Simulation summary

When an O atom (neighbours Ga at 1.82 Å (which has 4 O), Ga at 1.87 Å (3 O), In at 2.08 Å (5 O); 2.58 Å from the defect) at an O vacancy holding one H (charge -1; as H on metal; the missing O was bonded to 1 In and 2 Ga; nearest metals Ga at 1.6 Å, In at 1.6 Å, Ga at 2.2 Å, In at 3.1 Å and Ga at 3.6 Å) in non-crystalline InGaZnO4 formed by cooling at 3 kelvin per picosecond is calculated with LAK on r2SCAN geometries (remark: such values missed their lab check; a learned potential made the glass; metals trap two of the electrons, and in HSE06 such forms are almost never as stable as charge +1), the C_Q(¹⁷O) is 4.87 MHz and the EFG asymmetry parameter η is 0.49.